Computed values

Formula, Case, Method, Remark, Product-state bond length of the newly formed W–O bond [Å]
hydroxylated rutile-SnO2(110) carrying 4.7 terminal OH nm⁻² and 4.7 bridging OH nm⁻², "reaction O-H* + WF6 → O-WF5* + HF (first ligand exchange), 1.29 nm² cell", r2SCAN+rVV10, sensitive to the slab's thickness, 1.78